DFT results

Within RPBE//r2SCAN+rVV10, the reaction Al(CH3)3(g) → Al(CH3)2* + CH3* (dissociative adsorption; Al(CH3)2 goes to the Ga atom and CH3 to the As atom) at two top atoms that surface each other across a trough (bare Ga and bare As) on clean (110) face of GaAs (1.35 nm² cell) (remark: not checked against measurements) is found to have a pre-reaction adsorption energy, negative when bound of 0.01 eV and an energy of reaction, from isolated reactants to product of 0.96 eV.
the gas-phase dissociative ionization e⁻ + BH(NEt2) → BH + NEt2⁺ (rearranged) + 2 e⁻ was studied in r2SCAN-D4//ωB97X-D3(BJ) (remark: not checked against measurements), where its thermochemical threshold at 0 K equals 10.14 eV.
the gas-phase reaction [GeEt2]2 → 2 GeEt2 was studied in PBE0-D3(BJ) (remark: not checked against measurements), where its heat of dissociation at 298 K equals 174.7 kJ mol⁻¹ and its entropy of reaction at 298 K and 1 bar equals 195 J/(mol K).
The band of the symmetric Si-H stretch of SiH2 bonded to two Si (one mode per cell) at the reacting site after the step Si2H6(g) → Si2H5* + H* (at the two atoms of one dimer (bare Si and bare Si)) on otherwise H-terminated Si(001)-2×1 (2.4 nm² cell) was studied in rev-vdW-DF2 (remark: not checked against measurements; the product may have lower forms), where its out-of-plane IR intensity per cell equals 1.6 km/mol.